r²SCAN+rVV10//rev-vdW-DF2 gives the decomposition of surface-bound CH₃NC(CH₃)NCH to surface-bound CH₃NC(CH₃)NC and hydrogen adatom on Ru(10-15) (remark: not checked against measurements) a reaction energy at infinite separation of the adsorbed species of -0.55 eV. rev-vdW-DF2 gives the formation of Mo((CH₃)₃CN)* and O* from MoO((CH₃)₃CN)* on the (111) surface of molybdenum (remark: this method puts whole depositions too far uphill) a reaction energy at infinite separation of the adsorbed species of 0.66 eV. HSE06-D3(BJ)//r²SCAN+rVV10 predicts that the reaction O-H* + MoCl5 → O-MoCl4* + HCl at a full inhibitor layer of butanoic acid (bound by nPrCOOH + OH* → C4H7O2* + H2O; 3.4 per nm²) on a-SiO₂ with a surface OH coverage of 4.1 per nm² (1.45 nm² cell) (remark: not checked against measurements; one patch of a glass that a learned potential made; the separated products may be too high; the slab has a lower form) has an overall reaction energy, separated reactants to separated products of 1.29 eV. rev-vdW-DF2 gives the reaction Ti(NH2)F* → Ti(NH2)* + F* on N/Ti-terminated TiN(100) (remark: this method puts whole depositions too far uphill) a reaction energy at infinite separation of the adsorbed species of 1.61 eV.